Simulation summary

According to GGA-PBE, DyTbVB₂ (Pnma) has a ΔEf of 0.10 eV/atom.

At the GGA-PBEsol level, Ag₂HgGe (F4̄3m) shows a ΔEf of 0.18 eV/atom.

According to PET-OMAD-S (machine-learned potential), Hf2ZrNbO8 (P-4m2) (+1% biaxial strain in the (110) plane, other dimensions held) has an E(ε) − E(0) of 3.146 meV per atom and a mean in-plane stress σ∥ (positive = tensile) of 4.515 GPa.

According to GGA-PBE, Ru₃Si (Fm3̄m) has a cell volume per atom of 13.7 Å3/atom.

At the PET-OMat-S (machine-learned potential) level, Si₃CSn₂ (P3m1) shows a Voigt–Reuss–Hill shear modulus of 40.73 GPa, an isotropic Young's modulus in the Voigt–Reuss–Hill (VRH) scheme of 103.2 GPa, an elastic tensor component C11 of 126.9 GPa, an elastic tensor component C12 of 43.28 GPa, an elastic tensor component C13 of 41.63 GPa and an elastic tensor component C33 of 160.0 GPa.

At the SCAN level, PtPdSn₈ (C222) (+2% uniaxial strain along [100]) shows a density of states N(E) averaged over approximately EF ± 0.2 eV of 0.309 states/eV per atom.

At the GGA-PBEsol level, Mo2WO9 (P-3m1) (at 2.5 GPa) shows a lattice constant a of 5.345 Å, a unit-cell parameter c of 6.543 Å, a theoretical density of 5.332 g cm⁻³, an average nearest-neighbor distance of 1.888 Å, a d_min(W–first shell) of 1.893 Å and a d_max from W to its first coordination shell of 1.893 Å.

At the GGA-PBE level, Ni₂GeSi (Pmc2₁) (-0.5% biaxial strain in the (100) plane) shows a d_max from Si to its first coordination shell of 2.787 Å and a perpendicular strain ε⊥ along the (100) normal of 0.638 %.